Computed values

molybdenum adatom on rhenium (0001) | r2SCAN+rVV10 | distance to the closest Re atom at the energetically most favorable site: 2.42 Å | elevation above the unadsorbed surface's outermost atom at the energetically lowest site: 1.86 Å | Bader charge at the preferred adsorption site: 0.26 e | abs(ms) of the adatom from Hirshfeld partitioning, lowest-energy adsorption site: 0.00 μB | E_hcp − E_fcc: -0.212 eV
a single W adatom on one layer of pseudomorphic Re on Ru(0001) | r2SCAN+rVV10 (remark: the added element's arrangement is assumed) | d_min(adatom–Re) at the saddle point of the lowest-energy hopping path: 2.37 Å | hTS of the easiest hop (zero at the clean surface's outermost atom): 1.86 Å | atoms-in-molecules (AIM) charge at the saddle point of the minimum-barrier hop: 0.23 e | magnitude of the adatom's Hirshfeld magnetic moment (spin only) at the easiest hop's transition state: 0.00 μB